* wurtzite CdS [P63mc]: DFT-PBE lowest zone-center optical phonon frequency (negative if imaginary) 43.41 cm⁻¹
* Bi2InGaO6 [P-3m1]: MACE-MPA-0 (machine-learned potential) lowest zone-center optical phonon frequency (negative if imaginary) -241.8 cm⁻¹
* ordered Ga<sub>0.8</sub>Al<sub>0.2</sub>N [No. 166]: SevenNet-l3i5 (machine-learned potential) lowest zone-center optical phonon frequency (negative if imaginary) 71.64 cm⁻¹
* half-Heusler MgCuBi: r2SCAN+D3(BJ) lowest zone-center optical phonon frequency (negative if imaginary) 149.4 cm⁻¹
* IrO<sub>2</sub>, two-dimensional (2D) nanosheet: DFT (LDA) lowest zone-center optical phonon frequency (negative if imaginary) 407.8 cm⁻¹
* HgZnSeTe [R3m]: Stillinger-Weber (force field) lowest zone-center optical phonon frequency (negative if imaginary) 56.52 cm⁻¹
* InAlN2 [P3m1], at 15 GPa: DFT-PBEsol lowest zone-center optical phonon frequency (negative if imaginary) 129.8 cm⁻¹
* ordered Ge<sub>0.5</sub>Si<sub>0.5</sub>O<sub>2</sub> [No. 65], (001) in-plane biaxial strain of +3%, no out-of-plane cell relaxation: DFT (LDA) lowest zone-center optical phonon frequency (negative if imaginary) 199.3 cm⁻¹, average high-frequency dielectric constant 3.978